compound & case & theory & remark & ⁶⁷Zn quadrupole coupling C_Q (eQV_zz/h) [MHz] & η (EFG) \\
\hline
InGaZnO$_{4}$ quenched into the amorphous state at 3 K ps⁻¹ & Zn atom (bonded to 4 O; 2.95 Å from the defect) at interstitial H (charge -1; as a hydroxyl; nearest metals In at 2.3 Å, Ga at 2.5 Å, In at 2.5 Å, Ga at 2.8 Å and Zn at 3.0 Å) & r²SCAN & such values missed their lab check; a learned potential made the glass; metals trap two of the electrons, and in HSE06 such forms are almost never as stable as charge +1 & 23.8 & 0.18 \\